AuZn₂Ga₈ in C2/m by r2SCAN => d_NN(Zn–Ga) 2.57 Å, d_NN(Ga–Ga) 2.60 Å, d_NN(Au–Ga) 2.63 Å
C₂₄H₄₂As₂Cl₂Pt in P1̄ by r2SCAN+rVV10 => d_NN(C–H) 1.08 Å, d_NN(C–C) 1.33 Å, d_NN(C–As) 1.96 Å, d_NN(Pt–Cl) 2.32 Å
ScPt₄In₃ in I4/mmm by r2SCAN => d_NN(Pt–In) 2.83 Å, d_NN(Sc–Pt) 2.83 Å
Ti₅Pt₃ in P4̄m2 by r2SCAN => d_NN(Ti–Ti) 2.45 Å, d_NN(Ti–Pt) 2.53 Å
NaGaI₂ in P4/mmm by r2SCAN+rVV10 => d_NN(Ga–I) 3.23 Å, d_NN(Na–I) 3.23 Å
CoIr2Al4 in R-3m by r2SCAN => d_NN(Ir–Al) 2.49 Å, d_NN(Co–Al) 2.57 Å
Na₂AgCuCl₅ in Cmc2₁ by r2SCAN+U => d_NN(Cu–Cl) 2.24 Å, d_NN(Ag–Cl) 2.59 Å, d_NN(Na–Cl) 2.71 Å
Tl3Y2AcSe6 in C2/m by r2SCAN+rVV10 => d_NN(Y–Se) 2.88 Å, d_NN(Ac–Se) 3.06 Å, d_NN(Tl–Se) 3.22 Å
ordered In₁.₅Al₀.₅F₃ in Fm3̄m by r2SCAN => d_NN(Al–F) 1.81 Å, d_NN(In–F) 2.58 Å
C10H12N2O3S in P-1 by r2SCAN+rVV10 => d_NN(H–N) 1.02 Å, d_NN(C–H) 1.08 Å, d_NN(O–N) 1.25 Å, d_NN(C–N) 1.34 Å, d_NN(C–O) 1.36 Å, d_NN(C–C) 1.38 Å
K₃CeU₂Se₆ in C2/m by r2SCAN+rVV10 => d_NN(U–Se) 2.96 Å, d_NN(Ce–Se) 2.99 Å, d_NN(K–Se) 3.29 Å
Mg₅In₄ in P6₃/mcm by r2SCAN => d_NN(Mg–In) 2.91 Å, d_NN(In–In) 3.08 Å, d_NN(Mg–Mg) 3.08 Å
Rb₂(HTe)(SeH) in Pm by r2SCAN+rVV10 => d_NN(H–Se) 1.47 Å, d_NN(H–Te) 1.67 Å, d_NN(Rb–H) 3.19 Å
HgPuV₂O₈ in C2/m by r2SCAN => d_NN(V–O) 1.68 Å, d_NN(Hg–O) 2.01 Å, d_NN(Pu–O) 2.22 Å
AcPd₂Al₃ in P6/mmm by r2SCAN => d_NN(Pd–Al) 2.68 Å, d_NN(Ac–Pd) 3.23 Å
TiNb₂Te₂Se₄ in Cm by r2SCAN+rVV10 => d_NN(Nb–Se) 2.62 Å, d_NN(Ti–Te) 2.72 Å
Sc5CoAg2 in Pbam by r2SCAN => d_NN(Sc–Co) 2.49 Å, d_NN(Sc–Ag) 2.80 Å
Cs₂Bi₈Se₁₃ in P2₁/m by r2SCAN+rVV10 => d_NN(Bi–Se) 2.71 Å, d_NN(Cs–Se) 3.59 Å
(NH₄)₂V(NH₃)Cl₅ in Pnma by r2SCAN+U+rVV10 => d_NN(N–H) 1.02 Å, d_NN(V–N) 2.11 Å, d_NN(H–Cl) 2.24 Å, d_NN(V–Cl) 2.34 Å
Zr₅Si₂As₂ in Cmce by r2SCAN => d_NN(Si–Si) 2.50 Å, d_NN(Zr–As) 2.77 Å, d_NN(Zr–Si) 2.77 Å
Tl3SnV2F9 in P-3m1 by r2SCAN+U => d_NN(V–F) 2.06 Å, d_NN(Sn–F) 2.35 Å, d_NN(Tl–F) 2.93 Å
Ba2RuAuN in P4/mmm by r2SCAN+rVV10 => d_NN(Ru–N) 1.89 Å, d_NN(Ba–N) 2.85 Å, d_NN(Ba–Au) 3.42 Å
PuZr₂N₄ in Cmcm by r2SCAN => d_NN(Zr–N) 2.20 Å, d_NN(Pu–N) 2.22 Å
ScMgRh₂ in P4/mmm by r2SCAN => d_NN(Mg–Rh) 2.72 Å, d_NN(Sc–Rh) 2.73 Å